the reaction SiH3SiH* → SiH3* + SiH* on Si-terminated CoSi2(111) by optB88-vdW//rev-vdW-DF2 (remark: not checked against measurements) → ΔE of reaction with adsorbates at infinite separation -0.46 eV
bare W(110), reaction MoO2Cl2 → MoO2Cl* + Cl* at a full inhibitor layer of butanethiol (bound by BuSH → C4H9* + S* + ½ H2; 2.7 per nm²), 1.48 nm² cell by r2SCAN+rVV10 (remark: not checked against measurements; the inhibitors move aside, over an unknown barrier) → reaction energy from the separated reactants to the adsorbed products -2.33 eV
Si₂H₆* → 2 SiH₃* on the Si-terminated PtSi(011) surface (b < a < c) by RPBE//rev-vdW-DF2 (remark: not checked against measurements) → ΔE of reaction with adsorbates at infinite separation -1.53 eV
reaction NiO(dmap)* → NiO* + dmap* on Ni(111), dmap: 1-dimethylamino-2-propoxide by RPBE//rev-vdW-DF2 (remark: this method puts whole depositions too far uphill) → ΔE of reaction with adsorbates at infinite separation 1.03 eV
the reaction CNH* → NH* + C* on Mo(110) by optB88-vdW//rev-vdW-DF2 (remark: not checked against measurements) → ΔE of reaction with adsorbates at infinite separation -1.06 eV
fragmentation of surface-bound SiH₂OCH(CH₃)₂ into surface-bound CH₃CH(CH₃)O and SiH₂ on the Si-terminated (021) plane of C49-type TiSi₂ (a shortest, b longest) by optB88-vdW//rev-vdW-DF2 (remark: not checked against measurements) → ΔE of reaction with adsorbates at infinite separation -0.35 eV
fluorinated α-Al2O3(1-102), with 8.2 terminal F and 8.2 bridging F per nm², etch step *AlF3 + HCl(g) → *AlF3-Cl + H (on 1 O) (HCl splitting its H-Cl bond), lateral cell size: 1.22 nm² by HSE06-D3(BJ)//r2SCAN+rVV10 (remark: not checked against measurements; a surface atom is also pulled from its site; other bonds change too; the product isn't quite the equation's; the surface is metastable, as it has a lower form) → product energy relative to the separated reactants -1.16 eV
Cu (111), bare, reaction SiH(NMe2)3 → SiH(NMe2)2* + NMe2* (SiH(NMe2)3 = tris(dimethylamino)silane), 0.88 nm² periodic slab model by rev-vdW-DF2//r2SCAN+rVV10 (remark: not checked against measurements) → reaction energy from the separated reactants to the adsorbed products -0.41 eV
amorphous SiO2, reaction Si-O + H2 → Si-H + H-O of one molecule with one Si-O bond, lowest found in a search over such bonds by r2SCAN on r2SCAN+rVV10 geometries (remark: the same calculation in r2SCAN+rVV10 missed its lab check on reaction energies; a learned potential made the glass) → product-state energy with the free molecule plus empty glass as the zero of energy (negative = more stable) 0.35 eV
dissociation of adsorbed CH₃OH into CH₃O* and H* on Si-terminated t-WSi₂(112) (tetragonal) by RPBE//rev-vdW-DF2 (remark: not checked against measurements) → ΔE of reaction with adsorbates at infinite separation -1.45 eV
transfer of the cyclo-CCHCHCHCH ligand from the Ir adatom of Ir(cyclo-CCHCHCHCH)* to the Ir(211) surface by RPBE//rev-vdW-DF2 (remark: this method puts whole depositions too far uphill) → ΔE of reaction with adsorbates at infinite separation 0.55 eV
Si₀.₅Ge₀.₅(100)-(2×1), with one F on each dimer atom, etch step (*Ge)GeF3 + H(g) → *Ge• + GeHF3(g) (H• breaking the last Ge-Ge back bond; once the site has reacted with 2 F2), in-plane supercell area: 1.22 nm2 by rev-vdW-DF2//r2SCAN+rVV10 (remark: not checked against measurements; one random arrangement of the alloy) → energy of the separated products relative to the separated reactants -1.49 eV